| Formula | System | Theory | Remark | Energy barrier for the molecule to penetrate the adlayer, relative to the gas phase [eV] |
|---|---|---|---|---|
| Ir(acac)(CO)2 adsorbed on Ir(111) precovered with 5.0 C2H5 per nm² | 1.61 nm² cell, acac: acetylacetonate | rev-vdW-DF2 | a rough estimate, and no saddle | 0.83 |